{"compound": "Na2SnS3", "space_group": "C2/m", "method": "r²SCAN+rVV10", "magnetic moment [μB/atom]": 0.00}
{"compound": "LiBH4", "space_group": "P212121", "method": "r2SCAN meta-GGA", "magnetic moment [μB/atom]": 0.00}
{"compound": "Lu3BeB5", "space_group": "P-62m", "method": "r2SCAN meta-GGA", "magnetic moment [μB/atom]": 0.00}
{"compound": "SbSeI", "space_group": "Pnma", "method": "r²SCAN+rVV10", "effective hole mass mh* along the direction of largest mass [mₑ]": 1.57, "energy separation between the highest and second-highest valence bands at the VBM k-point [eV]": 0.09, "smallest vertical gap to the next band up among states near the conduction band edge [eV]": 0.00, "minimum splitting between the top two valence bands near the VBM [eV]": 0.00, "heavier-carrier mean m* [mₑ]": 1.21}
{"compound": "LiRh3H8", "space_group": "Pm-3m", "method": "isotropic Eliashberg theory in r²SCAN", "Tc obtained from the isotropic Eliashberg equations with the r²SCAN functional [K]": 25.6}
{"compound": "Li3Be2I7", "space_group": "Cmce", "method": "r²SCAN+rVV10", "calculated band gap [eV]": 3.85}
{"compound": "TlBi2F7", "space_group": "Cm", "method": "r2SCAN meta-GGA", "crystal density [g/cc]": 7.58, "energy relative to the most stable decomposition products [meV/atom]": 47, "E_coh [eV/atom]": 3.72}
{"compound": "Li4Zn5Si3", "space_group": "P-6m2", "system": "wavelength: 633, thickness: 10", "method": "PBEsol, for the best-conducting or the mean polarisation", "lowest plasmon resonance energy (max-conductivity or avg. polarization) [eV]": 14.28}
{"compound": "LuSiI", "space_group": "P-3m1", "method": "r²SCAN+rVV10", "calculated band gap [eV]": 0.00}
{"compound": "SeO2", "space_group": "Pbca", "method": "r²SCAN+rVV10", "crystal density [g/cc]": 4.38, "E_coh [eV/atom]": 3.50, "observed": "SeO2 (selenolite, tetragonal, P42/mbc): density 4.161 g/cm³ (299 K, X-ray diffraction)"}
{"compound": "Mg2GaTe2I3", "space_group": "P3m1", "method": "r²SCAN+rVV10", "energy separation between the highest and second-highest valence bands at the VBM k-point [eV]": 0.00, "smallest vertical gap to the next band up among states near the conduction band edge [eV]": 2.20, "minimum splitting between the top two valence bands near the VBM [eV]": 0.00, "average in-plane me* [mₑ]": 0.14}
{"compound": "tysonite LaF3", "space_group": "P-3c1", "method": "at 0 K, the Pockels tensor", "max. clamped EO coefficient rij [pm/V]": 0.00, "largest clamped electro-optic figure of merit n³r/ε with ε along the field [pm/V]": 0.00, "n³r^S in the optimum orientation [pm/V]": 0.0}
{"compound": "In2MoS2", "space_group": "R3m", "method": "r²SCAN+rVV10", "crystal density [g/cc]": 5.96, "energy relative to the most stable decomposition products [meV/atom]": 55, "E_coh [eV/atom]": 4.03, "N(EF) [per eV per atom]": 0.27}
{"compound": "Na2Pb2O3", "space_group": "I213", "method": "G0W0@r²SCAN (with r²SCAN's spin-orbit coupling added)", "calculated G0W0+SOC direct band gap [eV]": 1.82, "calculated G₀W₀+SOC gap difference Eg(direct) − Eg(fundamental) [eV]": 0.01}
{"compound": "CaCl2-type PtO2", "system": "temperature: 300", "method": "r2SCAN meta-GGA", "r2SCAN Boltzmann-transport lattice thermal conductivity κl along the best-conducting direction at 300 K [W/m-K]": 192.15, "κ_lat along the lowest-conductivity axis (T = 300 K, BTE, r²SCAN) [W/m-K]": 88.61, "κL,max/κL,min at 300 K (r2SCAN, BTE)": 2.17, "directionally averaged lattice thermal conductivity κl at 300 K for a monoisotopic composition (Peierls–Boltzmann equation, r2SCAN) [W/m-K]": 129.26, "average relative linewidth ⟨Γ/ω⟩ at 300 K from the r2SCAN phonon Boltzmann equation [%]": 0.3, "phonon mean free path at which the normalized cumulative κL reaches 0.5 (BTE with r2SCAN, T = 300 K) [nm]": 154.3}
{"compound": "ZrTiCu", "space_group": "I4mm", "method": "r²SCAN+rVV10", "ΔHf [eV/atom]": -0.10}